DFT results

With HSE, we obtain for Ga6PAs5 (space group C2, no. 5) a shortest distance from As to its first shell of neighbours of 2.446 Å and a longest distance from As to its first shell of neighbours of 2.462 Å.

Calculations on K3NaAu2As2 (space group Pm, no. 6) with HSE yield a shortest distance from As to its first shell of neighbours of 2.499 Å and a longest distance from As to its first shell of neighbours of 2.503 Å.

With HSE06+D3, we obtain for C7H3F2As (space group P2_1/m, no. 11) a shortest distance from As to its first shell of neighbours of 1.654 Å and a longest distance from As to its first shell of neighbours of 1.654 Å.

With r²SCAN, we obtain for B5N3As2 (space group Cm, no. 8) a shortest distance from As to its first shell of neighbours of 1.960 Å and a longest distance from As to its first shell of neighbours of 2.061 Å.

With HSE06+D3, we obtain for Sb2AsS2 (space group C2/m, no. 12) a shortest distance from As to its first shell of neighbours of 2.429 Å and a longest distance from As to its first shell of neighbours of 2.681 Å.

Calculations on Hg2Ge2PAs3 (space group C2, no. 5) with r²SCAN yield a shortest distance from As to its first shell of neighbours of 2.437 Å and a longest distance from As to its first shell of neighbours of 2.660 Å.

Calculations on Ga4NAs3 (space group Cm, no. 8) with r²SCAN yield a shortest distance from As to its first shell of neighbours of 2.367 Å and a longest distance from As to its first shell of neighbours of 2.552 Å.

Calculations on In3AlN3As (space group Pm, no. 6) with r²SCAN yield a shortest distance from As to its first shell of neighbours of 2.380 Å and a longest distance from As to its first shell of neighbours of 2.584 Å.

With r²SCAN, we obtain for Ga6As3P2Sb (space group Cm, no. 8) a shortest distance from As to its first shell of neighbours of 2.350 Å and a longest distance from As to its first shell of neighbours of 2.594 Å.